DFT results

Calculations on orthorhombic BaYAgSe3 [Cmcm] with HSE yield a computed least direct gap of 2.39 eV, a computed band gap with spin-orbit coupling of 2.00 eV, a density of 5.81 g/cm³ and an energy above competing phases of -16 meV/atom.